Calculated properties

| Formula | Space group | Functional | Result |
|---|---|---|---|
| SrNiRuSi2 | No. 119 | r2SCAN | NN Ni–Si separation 2.33 Å; NN Ru–Si separation 2.33 Å; NN Sr–Si separation 3.22 Å |
| SrCaSb2As2 | Pm | r²SCAN+rVV10 | DOS at E_F with SOC 0.27 per eV per atom |
| LiBa2IO6 | No. 225 | r2SCAN | highest pure quadrupole resonance frequency of oxygen 2.58 MHz |
| SrRh2Si | No. 194 | r2SCAN | unscreened free-electron (Drude) plasma energy 3.30 eV; smallest eigenvalue of the unscreened plasma frequency tensor 2.58 eV; energy of the lowest-lying plasmon 11.84 eV; plasmonic quality factor −ε_1/ε_2 at 633 nm 0.29; solar absorptivity of the opaque material 40 %; visible light transmittance of a 10 nm film 29 % |
| Na3U2HfN6 | No. 12 | r2SCAN | g(E_F) 0.12 per eV per atom |
| Sr6RuIr2O12 | C2/m | r2SCAN | electron occupation of the 4d subshell per ruthenium atom 5.9; occupied Ru 4d band center relative to the Fermi level -4.28 eV; electron occupation of the 5d subshell per iridium atom 6.7; occupied Ir 5d band center relative to the Fermi level -3.88 eV; electron occupation of the 2p subshell per oxygen atom 5.1; occupied O 2p band center relative to the Fermi level -3.89 eV |
| CaY3Ru | No. 11 | r2SCAN | average volume per atom 30.1 Å^3/atom |
| VRuPd | No. 36 | r2SCAN | bulk resistivity times mean free path along the axis where the product is largest 17.8 ×10⁻¹⁶ Ω m² |
| Cs2CdMnCl6 | No. 225 | r²SCAN+U+rVV10 | conduction-band effective mass 0.35 m_0 |
| K2Ca2Ge2O7 | P-31m | r2SCAN | NN Ge–O separation 1.75 Å; NN Ca–O separation 2.35 Å; NN K–O separation 2.91 Å |
| AuSO4 | P-1 | r²SCAN+rVV10 | C11 74.6 GPa; C12 13.8 GPa; C13 24.8 GPa; C22 29.8 GPa; C23 21.2 GPa; C33 50.5 GPa |
| CuPt-ordered Ga2AsP | R3m | r2SCAN | main component V_zz of the EFG tensor at As 1.59 ×10²¹ V/m²; electric field gradient asymmetry η at the arsenic nucleus 0.00; size of the As NMR quadrupolar coupling C_Q 11.9 MHz; highest pure quadrupole resonance frequency of arsenic 5.97 MHz; main component V_zz of the EFG tensor at P -0.65 ×10²¹ V/m²; electric field gradient asymmetry η at the phosphorus nucleus 0.00 |
| InTe | No. 194 | r²SCAN+SOC | valence-band spin-splitting energy 0.00 meV; k-linear spin-splitting coefficient of the valence band 0.00 eV Å; spin splitting Δ_CB 0.00 meV; conduction-band spin-splitting coefficient α 0.00 eV Å |
| C12H13NOS | No. 4 | r²SCAN+rVV10 | Pugh's ratio B/G 2.03; compressional wave velocity 3.53 km s⁻¹; transverse acoustic velocity 1.92 km s⁻¹; Debye velocity 2.15 km s⁻¹; T_D 303 K; minimum lattice thermal conductivity κ_min 0.92 W/m-K |
| Cu12ZnAl3 | No. 123 | r2SCAN | average volume per atom 12.0 Å^3/atom |
| Cs2Li2HfSe4 | No. 21 | r²SCAN+rVV10 | electron effective mass along the a axis 0.72 m_0; m_e*[001] 0.92 m_0; electron mass parallel to the b-axis 1.5 m_0 |
| LaCu3Ni4O12 | No. 204 | r²SCAN+U | reflectance dip wavelength 400 nm; dip reflectance 23 % |
| RbIrS2 | No. 160 | r2SCAN | energy spacing of the two uppermost valence bands 0.57 eV |
| Rb2Bi2PaS6 | C2/m | r²SCAN+rVV10 | saturation magnetisation μ_0M_s 0.035 T |
| Tm2Te4O11 | No. 15 | r2SCAN | mean Bader effective charge Q_B of Tm 2.30 e; mean Bader effective charge Q_B of Te 2.36 e; mean Bader effective charge Q_B of O -1.28 e |
| La2AgSi | No. 11 | r2SCAN | G 23.3 GPa; E-modulus 61.5 GPa; transverse contraction ratio 0.32; mass density 6.17 g/cm3; inverse volume compressibility 56.1 GPa; universal anisotropic index 0.71 |
| Sr2AmTaO6 | No. 14 | r2SCAN | mean Bader basin volume V_Bader of Sr 16.7 Å3; mean Bader basin volume V_Bader of Am 17.4 Å3; mean Bader basin volume V_Bader of Ta 9.0 Å3; mean Bader basin volume V_Bader of O 14.4 Å3 |
| CaAuGaAl | Cmc21 | r2SCAN | C11 150 GPa; C12 51.0 GPa; C13 68.6 GPa; C22 136 GPa; C23 32.1 GPa; C33 119 GPa |
| Y2NiIr | No. 11 | r2SCAN | mean Bader effective charge Q_B of Y 1.61 e; mean Bader effective charge Q_B of Ni -1.11 e; mean Bader effective charge Q_B of Ir -2.11 e |